Calculated properties

When substitutional Rh at the Al site of the Σ5 (310)[001] symmetric tilt grain boundary in CsCl-type RhAl (a single antisite in a boundary cell of area 0.84 nm²) is calculated with r²SCAN (remark: not checked against measurements), the energy change on moving the solute from a substitutional site in bulk RhAl to the most stable segregation site is -1.03 eV.